First-principles data

r²SCAN gives TaNb2As in I-4, tetragonal a density of states within about 0.4 eV of the Fermi level of 0.613 states/eV per atom.
r²SCAN gives La2TaNbO8 in Cm, monoclinic (remark: doubtful) a hole mass (harmonic mean over directions) of 2.618 m_e.